formula & space group & case & theory & result \\
\hline
Mg2ZnS2Se & Cmc21 & (110) surface, 12.0 Å film & r2SCAN & IP 6.66 eV \\
AlTaB (001) & Cmcm & 7.7 Å film & HISS & computed VBM–CBM gap 0.00 eV \\